Computed values

Mo adatom (single) on Mo(110), top layer Mo_3Au in composition by r²SCAN+rVV10 (remark: not checked against measurements; the adatom is metastable, as it's lower once it enters or rearranges the surface; the added element's arrangement is assumed) -> hopping diffusion barrier E$_{hop}$ along the lowest-barrier direction 1.406 eV, surface exchange barrier 0.957 eV
isolated Ni adatom on 2 ML of pseudomorphic Ni on Cu(111) by RPBE (remark: not checked against measurements; the added element's arrangement is assumed) -> hopping diffusion barrier E$_{hop}$ along the lowest-barrier direction 0.086 eV
a single Mo adatom on Ru(0001) with In in a quarter of its top layer by r²SCAN+rVV10 (remark: not checked against measurements; the slab's magnetism may be an artefact; the added element's arrangement is assumed) -> hopping diffusion barrier E$_{hop}$ along the lowest-barrier direction 1.944 eV, surface exchange barrier 2.276 eV